Crystal & Space group & Case & Method & Remark & Result \\
\hline
ordered Be$_{2}$Al$_{2}$CSe$_{1.5}$S$_{1.5}$ & #25 & temperature: 300 & DFT (r2SCAN) & - & lattice thermal conductivity in its best direction at 300 K by the Boltzmann equation in r2SCAN 63.06 W/(m K); mean lattice thermal conductivity with one isotope of each element at 300 K by the Boltzmann equation in r2SCAN 59.36 W/(m K); share of the heat-carrying phonons' scattering that is by four-phonon collisions at 300 K by the Boltzmann equation in r2SCAN 4.4 %; free path beyond which half of the heat is carried at 300 K by the Boltzmann equation in r2SCAN 116.2 nm; lattice thermal conductivity along a at 300 K by the Boltzmann equation in r2SCAN 63.06 W/(m K); lattice thermal conductivity along b at 300 K by the Boltzmann equation in r2SCAN 61.66 W/(m K) \\
Pt$_{3}$HfO$_{8}$ & #10 & temperature: 300 & DFT (r2SCAN) & - & lattice thermal conductivity in its best direction at 300 K by the Boltzmann equation in r2SCAN 87.81 W/(m K); mean lattice thermal conductivity with one isotope of each element at 300 K by the Boltzmann equation in r2SCAN 45.90 W/(m K); share of the heat-carrying phonons' scattering that is by four-phonon collisions at 300 K by the Boltzmann equation in r2SCAN 4.0 %; free path beyond which half of the heat is carried at 300 K by the Boltzmann equation in r2SCAN 122.9 nm; lattice thermal conductivity along a at 300 K by the Boltzmann equation in r2SCAN 15.84 W/(m K); lattice thermal conductivity along b at 300 K by the Boltzmann equation in r2SCAN 87.81 W/(m K) \\
VIrGe & #216 & temperature: 300 & DFT (r2SCAN) & - & lattice thermal conductivity in its best direction at 300 K by the Boltzmann equation in r2SCAN 34.20 W/(m K); mean lattice thermal conductivity with one isotope of each element at 300 K by the Boltzmann equation in r2SCAN 35.06 W/(m K); share of the heat-carrying phonons' scattering that is by four-phonon collisions in r2SCAN at 300 K 3 %; free path beyond which half of the heat is carried at 300 K by the Boltzmann equation in r2SCAN 102.5 nm; lattice thermal conductivity along a at 300 K by the Boltzmann equation in r2SCAN 34.20 W/(m K); lattice thermal conductivity along b at 300 K by the Boltzmann equation in r2SCAN 34.20 W/(m K) \\
CsTlAg$_{2}$Mn$_{6}$Te$_{8}$ & #26 & temperature: 300 & r2SCAN+rVV10 & without scattering by spins & lattice thermal conductivity in its best direction at 300 K by the Boltzmann equation in r2SCAN 0.43 W/(m K); mean lattice thermal conductivity with one isotope of each element at 300 K by the Boltzmann equation in r2SCAN 0.33 W/(m K); lattice thermal conductivity along a at 300 K by the Boltzmann equation in r2SCAN 0.15 W/(m K); lattice thermal conductivity along b at 300 K by the Boltzmann equation in r2SCAN 0.43 W/(m K); lattice thermal conductivity along c at 300 K by the Boltzmann equation in r2SCAN 0.41 W/(m K) \\
molybdenum sulfoselenide (MoSeS) & #164 & - & r2SCAN+rVV10 & - & lattice thermal conductivity in its best direction at 300 K by the Boltzmann equation in r2SCAN 65.37 W/(m K) \\
K$_{2}$Hg$_{2}$CdS$_{4}$ & #60 & temperature: 300 & r2SCAN+rVV10 & - & lattice thermal conductivity in its best direction at 300 K by the Boltzmann equation in r2SCAN 1.11 W/(m K); mean lattice thermal conductivity with one isotope of each element at 300 K by the Boltzmann equation in r2SCAN 0.90 W/(m K); share of the heat-carrying phonons' scattering that is by four-phonon collisions at 300 K by the Boltzmann equation in r2SCAN 16.6 %; free path beyond which half of the heat is carried at 300 K by the Boltzmann equation in r2SCAN 14.0 nm; lattice thermal conductivity along a at 300 K by the Boltzmann equation in r2SCAN 0.92 W/(m K); lattice thermal conductivity along b at 300 K by the Boltzmann equation in r2SCAN 1.11 W/(m K) \\
alpha-Zn3(PO4)2 & C2/c & - & DFT (r2SCAN) & - & lattice thermal conductivity in its best direction at 300 K by the Boltzmann equation in r2SCAN 2.59 W/(m K) \\
Cs8In27Sb19 & R3 & temperature: 300 & r2SCAN+rVV10 & - & lattice thermal conductivity in its best direction at 300 K by the Boltzmann equation in r2SCAN 0.70 W/(m K); mean lattice thermal conductivity with one isotope of each element at 300 K by the Boltzmann equation in r2SCAN 0.69 W/(m K); share of the heat-carrying phonons' scattering that is by four-phonon collisions at 300 K by the Boltzmann equation in r2SCAN 9.1 %; free path beyond which half of the heat is carried at 300 K by the Boltzmann equation in r2SCAN 53.2 nm; lattice thermal conductivity along a at 300 K by the Boltzmann equation in r2SCAN 0.68 W/(m K); lattice thermal conductivity along b at 300 K by the Boltzmann equation in r2SCAN 0.68 W/(m K) \\